Simulation summary

compound; space group; theory; remark; net spin moment [μ_B/atom]
GdNbO₄; I4₁/amd, No. 141; r²SCAN; -; 0.00
Cs₂LiCuMg₂Te₄; C222, No. 21; r²SCAN+rVV10; -; 0.00
ordered HfTaCuGeSi₂Se₀.₅S₀.₅; P4mm, No. 99; r²SCAN; -; 0.00
KLa₂AlSe₅; I4/mcm, No. 140; r²SCAN; -; 0.00
BaSc₂O₄; C2/c, No. 15; r²SCAN; -; 0.00
ordered Ru₄Al₂Ge₁.₅Si₁.₅; P4mm, No. 99; r²SCAN; -; 0.00
AgAuScInO₄; R3m, No. 160; r²SCAN+rVV10; -; 0.00
Na₇O₃(OH); R3m, No. 160; r²SCAN+rVV10; -; 0.00
W₅B₆; P6₃/mmc, No. 194; r²SCAN; -; 0.00
BaScN₃; Cmme, No. 67; r²SCAN+rVV10; -; 0.00
CaV2O6; C2/m; r²SCAN+rVV10; -; 0.00
CuTi₁₆V₇O₄₀; P-1, No. 2; r²SCAN+U; the magnetic order is undecided; 0.00
SrPdSe; I4/mmm; r²SCAN; -; 0.00
HgGa₂S₃Cl₂; Amm2, No. 38; r²SCAN+rVV10; -; 0.00
NaAl₂₆B₅₄; P6/mmm, No. 191; r²SCAN; -; 0.00
L12 VAl₃; Pm-3m, No. 221; r²SCAN; -; 0.00
AgF3; P21/c; r²SCAN; -; 0.00
Sc₃₇Si₃₀S₇; C2/m, No. 12; r²SCAN; the magnetic order is undecided; 0.00
BiRu3O9; R-3; HSE06+D3; -; 0.00
Mg₈Cd₈Zn₁₅PtTe₃₂; P-4, No. 81; HSEsol; -; 0.00
Zr₂InCSb; R3m, No. 160; r²SCAN; -; 0.00
Hf₃Cu₂Ga; Fd-3m, No. 227; r²SCAN; -; 0.00
ScZrCu₂As₃; P2₁/m, No. 11; r²SCAN; -; 0.00
Pb₂Zr₁₁N₁₀; R-3m, No. 166; r²SCAN; -; 0.00
wurtzite-derived Zn₃WN₄; -; r²SCAN+rVV10; -; 0.00
PbGeWO₅; C2/m, No. 12; r²SCAN; -; 0.00
ordered In₀.₅Ga₀.₅S; C2/c, No. 15; r²SCAN; -; 0.00
ThNbC₂; Pnma, No. 62; r²SCAN; -; 0.00
Cu₇Se₄; P-1, No. 2; r²SCAN; -; 0.00
Cr₂TiN₂H; P-3m1, No. 164; r²SCAN; -; 0.00
Cs₂Ba₃W₃Re₂O₂₀; I4₁/a, No. 88; r²SCAN; -; 0.00
Sr4ThCO4; I4/mmm; r²SCAN+rVV10; -; 0.00